Computed values

Task: estimate the r²SCAN result for La₄IrCu intermetallic (P2₁/m, No. 11).
Answer: total DOS at the Fermi energy calculated with SOC 1.11 per eV per atom and binding energy per atom relative to free atoms (SOC included) 4.64 eV atom⁻¹